Calculated properties

monoclinic ZnInSbTe (space group Cc, monoclinic)
functional: r2SCAN+rVV10
bulk modulus K: 47 GPa

rhombohedral Sr₂Cd₁₇ (space group R-3m, rhombohedral)
functional: DFT-r2SCAN
net magnetic moment μ: 0.0 Bohr magnetons per atom

rhombohedral NdLu₃Ti₄O₁₄ (space group R32, rhombohedral)
functional: DFT-PBEsol
remark: 4f moments left out
net magnetic moment μ: 0.0 Bohr magnetons per atom

Bi2SnS4 (space group Pnma), gap: HSE06, wavelength: 365, period: 100, width: 30, height: 150
functional: Meep, on r2SCAN with the gap of HSE06
wire-grid PER at 365 nm: 62.4 dB
TM transmittance of the wire-grid polarizer at 365 nm: 57 %

orthorhombic CuO (space group Pbcm, orthorhombic)
functional: r2SCAN+U
calculated Kane energy at the minimum direct band gap: 0.03 eV
calculated optical absorption edge minus bandgap: 0.23 eV
birefringence (λ = 589 nm): 1.839
index of refraction n for 589 nm light: 3.75
experiment: CuO (tenorite, C2/c): size of the birefringence 0.54 (single crystal), refractive index 2.63 (at 589 nm)

SiSF8 (space group R3m)
functional: rev-vdW-DF2
volumetric mass density: 1.96 g/cc
formation energy with respect to competing phases: 53 meV atom⁻¹

orthorhombic Rb₂Tl₂PdSn₂Te₉ (space group Fmmm, orthorhombic)
functional: r2SCAN+rVV10
enthalpy of formation: -0.5 eV/atom

monoclinic NaLi₂Ba₄AgB₄S₁₂ (space group P2₁, monoclinic)
functional: DFT-r2SCAN
rigidity modulus: 14 GPa
Young's modulus: 37 GPa

rhombohedral KNb₃O₆(SeO₃)₂ (space group R32, rhombohedral), (01-15) face
functional: DFT-r2SCAN
surface energy γ: 0.4 J/m2

hexagonal AlOF (space group P-6m2, hexagonal)
functional: DFT-r2SCAN
bulk modulus K: 182 GPa

tetragonal Ca₅La₃Cu₈O₁₆ (space group P4/mmm, tetragonal)
functional: r2SCAN+U
calculated band gap: 0.0 eV

CaAlSiO4F (space group C2/c)
functional: DFT-r2SCAN
r2SCAN Boltzmann-transport lattice thermal conductivity κ_l along the best-conducting direction at 300 K: 9.38 W m⁻¹ K⁻¹

Tl2MgGeSe4 (space group C2/c)
functional: r2SCAN+rVV10
volumetric mass density: 5.99 g/cc
formation energy with respect to competing phases: 33 meV atom⁻¹
cohesive energy: 3.33 eV/atom

orthorhombic SnGe₂O₆ (space group Pbcn, orthorhombic)
functional: DFT-HSE06
calculated band gap: 3.8 eV

cubic Rb₂Ba₂Mg₇Ga₄F₂₄ (space group Fd-3m, cubic)
functional: DFT-PBEsol
fully quasi-harmonic average linear thermal expansivity at 300 K using the PBEsol functional: 25.6 ppm/K
proportion of the positive thermal expansion contribution cancelled by negative-Grüneisen phonons at 300 K in PBEsol: 0.00 %

Al3Si2 (space group R-3m)
functional: DFT-r2SCAN
enthalpy of formation: 0.3 eV/atom